DFT results

When orthorhombic Sn3Si6C (Imm2, no. 44) ((001) in-plane biaxial strain of +1%) is calculated with GGA-PBEsol, the mean atomic volume is 22 A^3/atom.
We ran optB88-vdW on tetragonal SnGeP2 (I-42d, no. 122) and found that its mean atomic volume is 24 A^3/atom.